DFT results

formula & case & theory & remark & quadrupole coupling C_Q of ¹⁷O [MHz] \\
\hline
InGaZnO$_4$ (amorphous, low density, 4.75 g/cm³) & O atom (bonded to 2 In and 1 Zn at 1.91 to 2.07 Å), defect-free, melt-quenched sample 4 & HSE06 on r2SCAN geometries & such values missed their lab check; a learned potential made the glass; the sign means little, as η is near 1 & 5.92 \\